Computed values

We ran ωB97X-D3(BJ) on the vapor-phase conversion of Ni(CO)$_{3}$ into NiHF(CO)$_{3}$ via HF oxidative addition (remark: the path may end in a higher isomer of the product) and found that its q$_{Hirshfeld}$(Ni) in the product is 0.04 e.